CsHo2Te3 [P63/mmc]; DFT-r2SCAN (remark: 4f moments left out); total magnetic moment per atom 0.00 μ_B/atom
trigonal Sr3LaAgMn2O9 [P3]; r2SCAN+U (remark: the magnetic order is undecided); total magnetic moment per atom 0.00 μ_B/atom
tetragonal thorium silicate (ThSiO4) [I41/a]; DFT-r2SCAN; total magnetic moment per atom 0.00 μ_B/atom
rock-salt gallium nitride; DFT-HSE06; total magnetic moment per atom 0.00 μ_B/atom